Computed values

Calculations on PbCsI3 (Pnma) with AMSET (on r2SCAN's bands) yield a μe in the photodiode of 6.6 cm2/V·s and a photodiode hole mobility μh of 2.3 cm2/V·s.
Calculations on NaCaBiF6 (P3) with AMSET (on r2SCAN's bands) yield a μe in the photodiode of 4.2 cm2/V·s and a photodiode hole mobility μh of 3.4 cm2/V·s.
Calculations on Ag5YBa2Se6 (C2/m) with AMSET (on r2SCAN's bands) yield a μe in the photodiode of 19.2 cm2/V·s and a photodiode hole mobility μh of 15.9 cm2/V·s.
Calculations on ordered W0.875Mo0.125Se2 (P-6m2) with AMSET (on HSE06's bands) yield a μe in the photodiode of 1461.2 cm2/V·s and a photodiode hole mobility μh of 1060.5 cm2/V·s.
With AMSET (on r2SCAN's bands), we obtain for Na2Si2S5 (Cmcm) (wavelength: 355, thickness: 2000, diameter: 80, bias: 5, gap: HSE06, bands: semilocal, hole mobility: 0.8) (remark: with an input set by hand) a μe in the photodiode of 4.6 cm2/V·s.
With AMSET (on r2SCAN's bands), we obtain for Zr3Ba2S8 (C2/m) a μe in the photodiode of 9.1 cm2/V·s and a photodiode hole mobility μh of 4.0 cm2/V·s.
With AMSET (on r2SCAN's bands), we obtain for BiSc3S6 (P21/m) a μe in the photodiode of 6.0 cm2/V·s and a photodiode hole mobility μh of 12.9 cm2/V·s.
Calculations on kesterite SnZnAg2Te4 with AMSET (on r2SCAN's bands) yield a μe in the photodiode of 3113.7 cm2/V·s and a photodiode hole mobility μh of 187.7 cm2/V·s.
Calculations on I-WCu2Se4 with AMSET (on HSE06's bands) yield a μe in the photodiode of 47.6 cm2/V·s and a photodiode hole mobility μh of 194.8 cm2/V·s.
Calculations on Zn2GeS4 (I-42m) with AMSET (on r2SCAN's bands) yield a μe in the photodiode of 123.1 cm2/V·s and a photodiode hole mobility μh of 11.9 cm2/V·s.
Calculations on Mg2Te3O8 (C2/c) with AMSET (on r2SCAN's bands) yield a μe in the photodiode of 4.2 cm2/V·s and a photodiode hole mobility μh of 6.5 cm2/V·s.
Calculations on Na4PbO4 (Cmcm) (wavelength: 213, thickness: 1200, diameter: 40, bias: 3, gap: HSE06, bands: semilocal) with AMSET (on r2SCAN's bands) yield a μe in the photodiode of 53.2 cm2/V·s and a photodiode hole mobility μh of 0.9 cm2/V·s.
Calculations on guanajuatite (Bi2Se3) with AMSET (on r2SCAN's bands) yield a μe in the photodiode of 30.0 cm2/V·s and a photodiode hole mobility μh of 10.3 cm2/V·s.
With AMSET (on r2SCAN's bands), we obtain for Ga2InTe3 (C2/m) a μe in the photodiode of 166.8 cm2/V·s and a photodiode hole mobility μh of 59.2 cm2/V·s.
Calculations on CdCu2O4 (I41/a) with AMSET (on r2SCAN+U's bands) yield a μe in the photodiode of 21.8 cm2/V·s and a photodiode hole mobility μh of 7.0 cm2/V·s.
Calculations on Mg2In2Se5 (P-3m1) with AMSET (on r2SCAN's bands) yield a μe in the photodiode of 205.8 cm2/V·s and a photodiode hole mobility μh of 11.5 cm2/V·s.